Computed values

orthorhombic Ag₃PTe₄ (space group Pmn2₁, #31) by r2SCAN+rVV10 with independent particles and HSE06's gap, where absorption reaches 1 per μm => photon energy at which absorption reaches 1 per μm 0.69 eV
tetragonal SnMoO₄ (space group I4₁/a, #88) by r2SCAN with independent particles and HSE06's gap, where absorption reaches 1 per μm (remark: by direct transitions alone, 0.21 eV above the indirect gap) => photon energy at which absorption reaches 1 per μm 2.65 eV
tetragonal ThSiO₄ (space group I4₁/a, #88), gap: HSE06, wavelength: 589, thickness: 500 by r2SCAN with independent particles and HSE06's gap, where absorption reaches 1 per μm (remark: by direct transitions alone, 0.10 eV above the indirect gap) => photon energy at which absorption reaches 1 per μm 6.86 eV
orthorhombic Ti₂O₃ (space group Ibca, #73) by r2SCAN+U with independent particles and r2SCAN+U's gap, where absorption reaches 1 per μm (remark: 0.37 eV above the gap) => photon energy at which absorption reaches 1 per μm 1.02 eV